Pb<sub>3</sub>SnS<sub>3</sub>Se (space group R3m, rhombohedral) by PET-OMAD-S (machine-learned potential) → lowest optical phonon at the zone centre (negative if imaginary) 34.10 cm⁻¹
Ca3PdIn3Ge2 (space group P-62m) by PBEsol → lowest optical phonon at the zone centre (negative if imaginary) 83.52 cm⁻¹
GaAlSe<sub>3</sub> (space group C2/m, monoclinic) by rev-vdW-DF2 → lowest optical phonon at the zone centre (negative if imaginary) 38.62 cm⁻¹
CrAl<sub>12</sub> (space group Im-3, cubic) by MACE-MPA-0 (machine-learned potential) → lowest optical phonon at the zone centre (negative if imaginary) 144.9 cm⁻¹
Fe<sub>3</sub>Ni<sub>4</sub>Ga (space group I4/mmm, tetragonal) by PBEsol → lowest optical phonon at the zone centre (negative if imaginary) 144.3 cm⁻¹
MgGa<sub>2</sub> (space group I4/mmm, tetragonal) by PBEsol → lowest optical phonon at the zone centre (negative if imaginary) 91.83 cm⁻¹
MgLaSn (space group P4/nmm, tetragonal) by PBEsol → lowest optical phonon at the zone centre (negative if imaginary) 59.90 cm⁻¹
Pd<sub>6</sub>Au<sub>5</sub>In (space group Immm, orthorhombic) by PET-OMat-S (machine-learned potential) → lowest optical phonon at the zone centre (negative if imaginary) 58.11 cm⁻¹
TaNb<sub>4</sub>Ge<sub>3</sub> (space group I4/mcm, tetragonal) by PBEsol → lowest optical phonon at the zone centre (negative if imaginary) 83.04 cm⁻¹
Ag3Cu4 (space group I4/mmm) by EAM (force field) → lowest optical phonon at the zone centre (negative if imaginary) 63.59 cm⁻¹
Nb<sub>2</sub>In<sub>5</sub> (space group P4/mbm, tetragonal) by PBEsol → lowest optical phonon at the zone centre (negative if imaginary) 55.60 cm⁻¹
AgCu2Al (space group Pmmn) by PBEsol → lowest optical phonon at the zone centre (negative if imaginary) 100.3 cm⁻¹